DFT results

A Ru atom occupying a Hf lattice site in m-HfO2 (charge +1, spin 3/2, about C1 symmetry, nucleus: O with 1 Ru at 1.92 Å and 2 Hf at 2.21 to 2.23 Å, 1.92 Å from the atom with the most spin) was studied in r2SCAN on HSE06 geometries (remark: in a test radical the isotropic part was over 25% off the all-electron value), where its isotropic ¹⁷O hyperfine constant A_iso equals -8.97 MHz and its electron–nuclear dipolar coupling constant T for ¹⁷O (A∥ = A_iso + 2T) equals -6.38 MHz. Within PBEsol on HSE06 geometries, the C-H pair (C_O–H_i) in HfZrO4 (space group Pc, no. 7) (polar orthorhombic phase, Hf and Zr in alternate (001) planes, charge 0, spin 1/2, on the O site with 2 Hf and 1 Zr at a mean 2.11 Å, about C1 symmetry, nucleus: O with 2 Zr at 2.03 to 2.14 Å and 1 Hf at 2.18 Å, 2.76 Å from the atom with the most spin) (remark: this charge is never the stable one) is found to have an isotropic ¹⁷O hyperfine constant A_iso of -9.98 MHz, an electron–nuclear dipolar coupling constant T for ¹⁷O (A∥ = A_iso + 2T) of -7.70 MHz, a nuclear quadrupole coupling constant of ¹⁷O of 1.12 MHz and a net unpaired spin inside the atomic Voronoi polyhedron of 0.053 electrons. Within DD-PBE0 on HSE06 geometries, the N interstitial in monoclinic ZrO2 (charge 0, spin 1/2, about C1 symmetry, nucleus: O with 1 N at 1.38 Å and 3 Zr at 2.18 to 2.35 Å, 1.38 Å from the atom with the most spin) (remark: this charge is never the stable one) is found to have an isotropic ¹⁷O hyperfine constant A_iso of -19.2 MHz, an electron–nuclear dipolar coupling constant T for ¹⁷O (A∥ = A_iso + 2T) of -37.8 MHz, a nuclear quadrupole coupling constant of ¹⁷O of -9.37 MHz and a net unpaired spin inside the atomic Voronoi polyhedron of 0.203 electrons. Ga on Si's site next to N on O's site in alpha-quartz SiO2 (space group P3221) (charge -1, spin 1/2, about C1 symmetry, nucleus: O with 2 Si at 1.60 to 1.63 Å, 2.81 Å from the atom with the most spin) was studied in r2SCAN on HSE06 geometries (remark: in a test radical the isotropic part was over 25% off the all-electron value), where its isotropic ¹⁷O hyperfine constant A_iso equals 1.26 MHz and its electron–nuclear dipolar coupling constant T for ¹⁷O (A∥ = A_iso + 2T) equals -1.42 MHz. Within DD-PBE0 on HSE06 geometries, the N-N pair (N_O–N_O) in zincite (ZnO) (charge -1, spin 1/2, about Cs symmetry, nucleus: O with 4 Zn at 1.96 to 2.02 Å, 3.22 Å from the atom with the most spin, mean of 2 alike) is found to have an isotropic ¹⁷O hyperfine constant A_iso of -5.40 MHz, an electron–nuclear dipolar coupling constant T for ¹⁷O (A∥ = A_iso + 2T) of -2.90 MHz, a nuclear quadrupole coupling constant of ¹⁷O of 0.29 MHz and a net unpaired spin inside the atomic Voronoi polyhedron of 0.016 electrons. The O vacancy in rutile GeO2 (space group P42/mnm, no. 136) (charge +1, spin 1/2, about C2v symmetry, nucleus: O with 3 Ge at 1.88 to 1.91 Å, 1.88 Å from the atom with the most spin, mean of 2 alike) was studied in PBEsol on HSE06 geometries (remark: this charge is never the stable one), where its isotropic ¹⁷O hyperfine constant A_iso equals -24.2 MHz, its electron–nuclear dipolar coupling constant T for ¹⁷O (A∥ = A_iso + 2T) equals -3.49 MHz, its nuclear quadrupole coupling constant of ¹⁷O equals 8.14 MHz and its net unpaired spin inside the atomic Voronoi polyhedron equals 0.024 electrons. The Ge-vacancy pair (Ge_Al–V_O) in sapphire (Al2O3) (charge 0, spin 1/2, about C1 symmetry, nucleus: O with 3 Al at 1.84 to 1.97 Å and 1 Ge at 1.95 Å, 1.95 Å from the atom with the most spin) was studied in PBEsol on HSE06 geometries, where its isotropic ¹⁷O hyperfine constant A_iso equals -54.0 MHz, its electron–nuclear dipolar coupling constant T for ¹⁷O (A∥ = A_iso + 2T) equals -7.68 MHz and its net unpaired spin inside the atomic Voronoi polyhedron equals 0.048 electrons. Within HSE06, C on N's site next to a vacancy of O in Si2N2O (space group Cmc21) (charge 0, spin 1/2, about C1 symmetry, nucleus: O with 2 Si at 1.63 Å, 2.89 Å from the atom with the most spin) is found to have an isotropic ¹⁷O hyperfine constant A_iso of -5.94 MHz, an electron–nuclear dipolar coupling constant T for ¹⁷O (A∥ = A_iso + 2T) of -2.56 MHz, a nuclear quadrupole coupling constant of ¹⁷O of -5.50 MHz, an electric field gradient asymmetry parameter of 0.12, a net unpaired spin inside the atomic Voronoi polyhedron of 0.015 electrons and a net s-electron spin within the atom's projector augmented-wave sphere of 0.001 electrons. The Ga vacancy in β-Ga2O3 (charge +1, spin 1, on the Ga site with 4 O at a mean 1.84 Å, about C1 symmetry, nucleus: O with 1 O at 1.31 Å and 1 Ga at 1.99 Å, 5.6 Å from the atom with the most spin) was studied in HSE06 (remark: a lower, rearranged state exists; the state is in doubt), where its isotropic ¹⁷O hyperfine constant A_iso equals -19.7 MHz, its electron–nuclear dipolar coupling constant T for ¹⁷O (A∥ = A_iso + 2T) equals -34.7 MHz, its nuclear quadrupole coupling constant of ¹⁷O equals -13.8 MHz, its electric field gradient asymmetry parameter equals 0.58, its net unpaired spin inside the atomic Voronoi polyhedron equals 0.387 electrons and its net s-electron spin within the atom's projector augmented-wave sphere equals 0.007 electrons. The vacancy-vacancy pair (V_O–V_Sr) in antiferrodistortive SrTiO3 (charge +1, spin 1/2, on the O site with 4 Sr and 2 Ti at a mean 2.49 Å, about C1 symmetry, nucleus: O with 2 Ti at 1.87 to 1.94 Å and 3 Sr at 2.77 to 2.84 Å, 2.68 Å from the atom with the most spin) was studied in PBEsol on HSE06 geometries (remark: this charge is never the stable one; some of the distortion may be the host's own), where its isotropic ¹⁷O hyperfine constant A_iso equals -1.90 MHz, its electron–nuclear dipolar coupling constant T for ¹⁷O (A∥ = A_iso + 2T) equals -4.71 MHz, its nuclear quadrupole coupling constant of ¹⁷O equals -0.74 MHz and its net unpaired spin inside the atomic Voronoi polyhedron equals 0.028 electrons. Within HSE06, Au on Ga's site in InGaZnO4 (space group P2/m) (Ga and Zn ordered in rows, charge +1, spin 1/2, about Cs symmetry, nucleus: O with 2 Ga at 1.90 Å and 1 Zn at 2.02 Å, 2.64 Å from the atom with the most spin, mean of 2 alike) is found to have an isotropic ¹⁷O hyperfine constant A_iso of -2.44 MHz, an electron–nuclear dipolar coupling constant T for ¹⁷O (A∥ = A_iso + 2T) of -3.70 MHz, a nuclear quadrupole coupling constant of ¹⁷O of 4.93 MHz, an electric field gradient asymmetry parameter of 0.54, a net unpaired spin inside the atomic Voronoi polyhedron of 0.018 electrons and a Np↑ − Np↓ in the atom's PAW sphere of 0.017 electrons. Within DD-PBE0 on HSE06 geometries, a Cu atom occupying a Ti lattice site in anatase TiO2 (space group I41/amd, no. 141) (charge +1, spin 2, about Cs symmetry, nucleus: O with 1 Cu at 1.97 Å and 2 Ti at 2.09 to 2.28 Å, 1.97 Å from the atom with the most spin) (remark: a lower, rearranged state exists) is found to have an isotropic ¹⁷O hyperfine constant A_iso of -22.8 MHz, an electron–nuclear dipolar coupling constant T for ¹⁷O (A∥ = A_iso + 2T) of -29.7 MHz, a nuclear quadrupole coupling constant of ¹⁷O of -13.1 MHz and a net unpaired spin inside the atomic Voronoi polyhedron of 0.984 electrons. The O vacancy in HfSiO4 (space group I41/amd, no. 141) (charge -1, spin 1/2, about Cs symmetry, nucleus: O with 1 Si at 1.62 Å and 2 Hf at 2.10 to 2.24 Å, 2.24 Å from the atom with the most spin, mean of 2 alike) was studied in PBEsol on HSE06 geometries (remark: this charge is never the stable one), where its isotropic ¹⁷O hyperfine constant A_iso equals -10.8 MHz, its electron–nuclear dipolar coupling constant T for ¹⁷O (A∥ = A_iso + 2T) equals -3.62 MHz, its nuclear quadrupole coupling constant of ¹⁷O equals -2.72 MHz and its net unpaired spin inside the atomic Voronoi polyhedron equals 0.039 electrons. Within HSE06, the O vacancy in cubic Y2O3 (charge +1, spin 1/2, about C1 symmetry, nucleus: O with 4 Y at 2.17 to 2.35 Å, 6.23 Å from the atom with the most spin) is found to have an isotropic ¹⁷O hyperfine constant A_iso of -7.99 MHz, an electron–nuclear dipolar coupling constant T for ¹⁷O (A∥ = A_iso + 2T) of -1.32 MHz, a nuclear quadrupole coupling constant of ¹⁷O of -0.80 MHz, an electric field gradient asymmetry parameter of 0.50, a net unpaired spin inside the atomic Voronoi polyhedron of 0.009 electrons and a net s-electron spin within the atom's projector augmented-wave sphere of 0.001 electrons. Within DD-PBE0 on HSE06 geometries, the O self-interstitial in MgO (space group Fm-3m, no. 225) (charge -1, spin 1/2, about D3d symmetry, nucleus: O with 3 Mg at 1.85 Å and 1 O at 1.88 Å, part of the defect and with the most spin, mean of 2 alike) (remark: this charge is never the stable one) is found to have an isotropic ¹⁷O hyperfine constant A_iso of -143 MHz, an electron–nuclear dipolar coupling constant T for ¹⁷O (A∥ = A_iso + 2T) of -80.2 MHz, a nuclear quadrupole coupling constant of ¹⁷O of -7.20 MHz and a net unpaired spin inside the atomic Voronoi polyhedron of 0.474 electrons. Within HSE06, a vacancy of La in hexagonal La2O3 (space group P-3m1) (charge 0, spin 1/2, about C1 symmetry, nucleus: O with 1 O at 1.33 Å and 5 La at 2.78 to 2.91 Å, 1.33 Å from the atom with the most spin) (remark: a lower, rearranged state exists; the state is in doubt) is found to have an isotropic ¹⁷O hyperfine constant A_iso of -33.2 MHz, an electron–nuclear dipolar coupling constant T for ¹⁷O (A∥ = A_iso + 2T) of -67.8 MHz, a net unpaired spin inside the atomic Voronoi polyhedron of 0.382 electrons, a net s-electron spin within the atom's projector augmented-wave sphere of 0.006 electrons and a Np↑ − Np↓ in the atom's PAW sphere of 0.313 electrons.